DFT results

## Cd3S2Se (Cc), (010) surface, 7.3 Å film
r2SCAN results
ionization potential: 6.10 eV